At the mBEEF level, Fe1 Ge1 Hf1 (I4/mmm) shows a magnetic moment of 0.60 μB/atom.
According to BLYP, a (10-10)-oriented Ir1 Li2 Si3 surface (P63/mmc) (12.9 Å thick film) has an electron work function of 3.39 eV.